DFT results

Task: estimate the r²SCAN result for RbGa3S5 (space group I2_12_12_1).
Answer: O2 uptake by weight in the first reaction step 22.9 %

Q: What does HSE give for CsHPO3 (space group P-1)?
A: The calculated smallest direct gap is 6.61 eV.

Q: What does r²SCANh give for NaLiSiF6 (space group P312)?
A: The calculated smallest direct gap is 10.17 eV, the mass per unit volume is 2.87 g/cm^3 and the signed distance to the hull of all other phases (positive above) is -3 meV per atom.

Task: estimate the r²SCAN result for Li3Ni4PtGa2 (space group R-3m).
Answer: mass per unit volume 8.55 g/cm^3, atomization energy per atom 3.83 eV/atom and electronic DOS g(EF) 0.33 per eV per atom

Task: estimate the r²SCAN result for Cs2AgAs (space group Cmcm).
Answer: formation energy from the elements -0.48 eV/atom

Q: What does r²SCAN give for monoclinic wolframite-type CuWO4?
A: The formation energy from the elements is -1.78 eV/atom.
Experimentally, CuWO4 (P-1) has a formation enthalpy of -1105 kJ/mol (298 K).

Task: estimate the r²SCAN+rVV10 result for PrThSbTe (space group F-43m) (no spin).
Answer: modulus of rigidity (G) 36.3 GPa and Young's modulus 94.4 GPa

Task: estimate the r²SCAN+U+rVV10 result for K3Mn2CrO6 (space group C2/m).
Answer: net spin moment 0.00 μB/atom